Calculated properties

compound	case	method	result
otherwise hydrogen-terminated Si(001) 2x1 surface	reaction SiCl2(g) → SiCl2* (addition to dangling bonds; the Si atom bridges the two sites) at the two atoms of one dimer (bare Ge and bare Ge), 2.36 nm² surface cell	r²SCAN+rVV10	bond length d_Si–Ge in the reaction product (shorter of two new bonds) 2.34 angstrom; length of the longer of the two newly formed Si–Ge bonds in the product 2.34 angstrom
otherwise H-terminated Ge(110)	reaction SiH2Cl2(g) → SiHCl2* + H* (dissociative adsorption) at two bonded surface atoms (bare Ge and bare Ge), 1.36 nm² surface cell	r²SCAN+rVV10	Si-Ge bond length of the newly formed bond in the product 2.40 angstrom; H-Ge bond length of the newly formed bond in the product 1.54 angstrom